Simulation summary

Crystal & Symmetry & System & Method & Hole effective mass (harmonic mean over directions) [m₀] \\
\hline
Ca2BiTaO6 & I4/m & - & DFT (PBEsol) & 0.466 \\
SnHfO$_{4}$ & Pmn2$_{1}$ & at 20 GPa & SCAN & 2.204 \\